## Cu (#225), Cu vacancy at the top of the slip by 1/2[1-10] on (110)
RPBE on r2SCAN geometries results
remark: not checked against measurements
E_seg at the site nearest the fault plane, negative for binding: -0.823 eV

## gas-phase bond fission of WF4(OH) yielding WF3(OH) + F
PBE0-D3(BJ)//ωB97X-D3(BJ) results
remark: not checked against measurements
bond dissociation energy (BDE) at 0 K: 4.87 eV

## alpha-Ti, r2SCAN structure
HSE06 + Boltzmann transport with a constant mean free path results
remark: the same calculation in r2SCAN missed its lab check; the lattice has imaginary phonons at 295 K in one or more functionals
Hall carrier concentration n_H at 295 K (from the magnitude of the mean R_H): 4.29 ×10²² cm⁻³
μ_Hall/ℓ (T = 295 K, MFP ℓ in nm): 1.09 cm²/(V s)

## amorphous H12Si108 (a-Si:H, 10 at.% H), one Ne atom, at one cell's lowest site, centred 2.47 Å from the nearest atom of the undisturbed glass, closest contact Ne to H 2.41 Å
rev-vdW-DF2 on r2SCAN+rVV10 geometries results
remark: not checked against measurements; a learned potential made the glass; bonds of the glass change
solution energy (relative to the free gas, negative if bound): 0.23 eV

## O-for-N substitution in the TiN(001)/a-Al2O3/TiN(001) stack (excess O: 5.2 nm⁻²), 4.3 Å inside the electrode from interface 1, at a site bonded to 6 Ti, 8.6×10¹³ per cm²
LAK results
remark: one site in one model
charge state of the O atom by Bader charge partitioning: -1.49 e

## bare Pt(111) surface, reaction MoCl5 → MoCl4* + Cl* at a full inhibitor layer of ethanol (bound by EtOH → C2H5O* + ½ H2; 4.2 per nm²), 1.67 nm² cell, gas at 10 Pa
transition-state theory on optB88-vdW//r2SCAN+rVV10 results
remark: not checked against measurements; from a constrained structure, not a true saddle; the reference layer relaxed to a lower form; with estimated vibrations
common logarithm of the forward reaction rate coefficient (per second, from the adsorbed state) at 400 °C: 10.9

## bare TiN(100) versus amorphous SiO2 with 4.1 OH per nm², initial uptake of trimethylindium after the inhibitor (dimethylamino)trimethylsilane (100 Pa; a layer with a one-molecule gap in each cell wherever it stays), precursor at 10 Pa
transition-state theory on optB88-vdW//r2SCAN+rVV10 (no better than guessing on published processes) results
remark: r2SCAN+rVV10 missed its lab check on sticking probabilities; first steps on ideal surfaces, not a film's selectivity; one patch of a glass that a learned potential made; the limits are for a further step that takes 1 s or no time; the slab has a lower form; this approach missed its lab check on selectivity; uptake on SiO2 may be too high
log₁₀ of uptake rate on TiN(100) over SiO2 (lower limit, 150 °C): -0.9
log₁₀ of uptake rate on TiN(100) over SiO2 (lower limit, 250 °C): -3.1
upper limit of the base-10 logarithm of the uptake rate on TiN(100) relative to SiO2 at 150 °C: 5.6
upper limit of the base-10 logarithm of the uptake rate on TiN(100) relative to SiO2 at 250 °C: 5.6

## extra Cu atom in organosilicate glass (SiCOH) with one methyl group to three Si, charge +1, Fermi level at mid-gap, mean over cells' lowest sites
DD-PBE0 on r2SCAN geometries results
remark: not checked against measurements; the glass is a bond-switching model
solution energy relative to a free Cu atom: -1.77 eV

## gas-phase reaction Mg(allyl)2 → Mg(allyl) + allyl
a collision-limit estimate on ωB97M(2)//PBE0-D3(BJ) results
remark: not checked against measurements
log₁₀ of the upper-bound high-pressure-limit rate coefficient in s⁻¹ at 200 °C: -4.3
log₁₀ of the upper-bound high-pressure-limit rate coefficient in s⁻¹ at 300 °C: -0.2
log₁₀ of the upper-bound high-pressure-limit rate coefficient in s⁻¹ at 400 °C: 2.6

## gas-phase dissociation CoMe(CO)⁺ → Co(CO)⁺ + CH3
ωB97M-V//ωB97X-D3(BJ) results
remark: not checked against measurements
energy change on dissociation at 0 K: 1.69 eV

## α-quartz SiO2 (P3221), P on Si's site next to a vacancy of O, charge +1, C1 symmetry, local vibrational mode: the only one, mainly a stretch of O-P, in a phonon gap
r2SCAN results
remark: its lab check passed, but had no case like this
ω_harm: 1015 cm^-1
ω_harm (¹⁶O→¹⁸O, one O at 1.56 Å from defect P): 986 cm^-1

## Mo(110) clean surface, reaction Et* + H* → C2H6 (ligand's removal by adsorbed hydrogen; following C2H6 → Et* + H*), 1.12 nm² cell
rev-vdW-DF2//r2SCAN+rVV10 results
remark: not checked against measurements
overall reaction energy, products separated: 1.00 eV
ΔE_rxn (adsorbed products, before desorption): 0.76 eV
energy required to desorb the gaseous product: 0.24 eV

## In–P bond oxidation in In(OH)2(H2O)-PH2 (InP cluster model) by aqueous H2O2, 3 further explicit waters, etchant at 1 mol/L, multistep oxidation
DLPNO-CCSD(T)/CBS//B3LYP-D4 plus ωB97M-V/SMD solvation results
remark: this method missed its lab check; includes the metal's uptake of water; the metal may hold too few waters
free energy of the pre-reaction complex with respect to the isolated reactants at 25 °C: -5.4 kJ/mol
Gibbs energy of the first transition state relative to the separated reactants (P-O forms, O-O breaks and 2 H transfers, 25 °C): 93.3 kJ/mol
Gibbs energy of the first intermediate relative to the separated reactants (with the bond whole and no new group other than water on the metal after the oxidant has split, 25 °C): -291.6 kJ/mol
Gibbs energy of the second intermediate relative to the separated reactants (with the bond whole and no new group other than water on the metal after the oxidant has split, 25 °C): -325.6 kJ/mol
free energy of the In–O bond-forming transition state TS3 relative to the isolated reactants at 25 °C: -310.2 kJ/mol
Gibbs energy of the third intermediate relative to the separated reactants (with the bond whole and a new group other than water on the metal after the oxidant has split, 25 °C): -326.2 kJ/mol

## P42/nmc-phase Hf0.5Zr0.5O2 whose cation sites are 6.25% Er and whose O sites are 1.56% vacant, the vacancies compensating the dopant, clamped to the polar phase's (111) plane at 0% biaxial strain, in its own lowest orientation, one quasi-random Hf15Zr15Er2O63 cell
r2SCAN+rVV10 results
remark: not checked against measurements
mean electronic dielectric constant: 4.88

## hydroxylated α-Al2O3(0001) surface with 15.3 bridging OH groups per nm², band of the Al-O stretch of OH bonded to two Al and Hf (mixed with the motion of the slab's own bonds; bend of OH bonded to two Al; the lower in wavenumber of 2 such; one mode per cell) at the reacting site after the step O-H* + O-HfCl3* → (O)2HfCl2* + HCl (earlier: HfCl4 binds at O-H and loses Cl as HCl), 1.4 nm² cell
rev-vdW-DF2 results
remark: such values missed their lab check in r2SCAN+rVV10; the product may have lower forms; less sure, as it couples to atoms that were held
harmonic vibrational wavenumber ν̃: 595 cm^-1

## gas-phase dissociative ionization e⁻ + SnCl4(OMe2) → SnCl4 + Me2O⁺ + 2 e⁻
PBE0-D3(BJ)//ωB97X-D3(BJ) results
remark: not checked against measurements
thermochemical reaction threshold ΔE(0 K): 9.92 eV

## wurtzite AlN containing 16.7 at.% boron relative to total cations, (0001) film at -1% biaxial strain, one quasi-random Al40B8N48 cell
HSE06 on r2SCAN+rVV10 geometries results
remark: this method missed its lab check
calculated energy gap (counting any defect levels): 5.90 eV

## bare Si(001)-(2×1) surface, biaxial strain +3.0%, reaction P (second layer) + Si (top layer) → P (top layer) + Si (second layer) (direct exchange between the top two layers; the two bonded atoms swap places directly, with no adatom or vacancy to help), 2.51 nm² cell
transition-state theory on rev-vdW-DF2//r2SCAN+rVV10 results
remark: not checked against measurements; a bare dimer is flat rather than buckled in some state; on this stretched face a flat dimer may be lower
base-10 logarithm of the barrier-crossing rate constant in s⁻¹ at 400 °C: 3.5
base-10 logarithm of the barrier-crossing rate constant in s⁻¹ at 600 °C: 5.7
base-10 logarithm of the barrier-crossing rate constant in s⁻¹ at 800 °C: 7.0
base-10 logarithm of the barrier-crossing rate constant in s⁻¹ at 1000 °C: 7.9

## Zr(Hf) substitutional point defect at the 180° domain wall with (100) wall plane in FE orthorhombic Pca2_1 HfO2, with the tetragonal pattern kept and the polar layers in register, charge 0, defect at (0, 0, 0) of the non-polar parent's cell, one defect per 51 Å² of wall, wall moving with oxygen staying in its cation tetrahedron
HSE06 on r2SCAN+rVV10 geometries results
remark: not checked against measurements; depends on the cell's width
ΔE‡ for motion of the undefected domain wall, same area of wall: 0.337 eV

## an isolated pair of neutral N and Ru atoms, lowest electronic state found, head-on collision, by centre-of-mass energy
scalar-relativistic LDA results
remark: not checked against measurements
r_min at 1000 eV: 0.4226 Å
r_min at 3000 eV: 0.2751 Å

## S site substituted by OH in free-standing 2D 1T-SnS2
rev-vdW-DF2 results
remark: depends on the cell's size; a lower bound, as the guest's own compounds aren't counted; not checked against measurements
E_f (q = 0), Sn-rich, μ_O from O2 gas and μ_H from H2 gas: -2.36 eV
E_f (q = 0), S-rich, μ_O from O2 gas and μ_H from H2 gas: -1.81 eV

## C2H5OH* on an otherwise adsorbate-free Ni(111) facet, coverage 1.20 per nm², intact
r2SCAN+rVV10 results
remark: this method missed its lab check
E_slab+ads − E_slab − E_ads,free: -0.83 eV

## bare wurtzite ZnO(10-10), ordered monolayer of the thiol C8H18S (R-SH → RS* + H*, R = octyl, H* on a surface anion)
BEEF-vdW on rev-vdW-DF2 geometries results
remark: not checked against measurements; a small difference, which magnifies errors
grafting energy per additional molecule between grafting densities of 2.98 and 3.98 nm⁻² (negative = favourable): -1.7 eV
grafting energy per additional molecule between grafting densities of 3.98 and 4.47 nm⁻² (negative = favourable): -1.8 eV

## Al2Ca (#227), 0.2 at.% excess Ca
r2SCAN + transition-state theory with r2SCAN vibrations results
remark: this method missed its lab check on diffusion in compounds; a lower path may exist
E_a of the formula-unit net-transport diffusivity (not tracer) at 300 °C: 1.50 eV
common logarithm of the net-transport formula-unit diffusivity (not a tracer diffusivity) in cm²/s at 100 °C: -24.8
common logarithm of the net-transport formula-unit diffusivity (not a tracer diffusivity) in cm²/s at 300 °C: -17.7
common logarithm of the net-transport formula-unit diffusivity (not a tracer diffusivity) in cm²/s at 400 °C: -15.7
D_0(formula unit), net transport, not tracer: 3e-05 cm²/s
ΔV* for diffusion of whole formula units (net transport, not tracer): 0.79 atomic volumes